Simulation summary

atomic O adsorbed on W(110) by rev-vdW-DF2 (remark: this method missed its lab check) → reaction energy of formation from gaseous H2O and gaseous H2 -1.87 eV